Computed values

Ba2Bi2O2TeS2 [C2/m] by DFT-r2SCAN => formation energy -1.64 eV/atom
Ti₆SiAs [Pm-3] by LAK => formation energy -0.41 eV/atom